Calculated properties

* GeO₄Ti(100) slab [#12], 9.3 Å film: LDA theoretical smallest direct gap 2.248 eV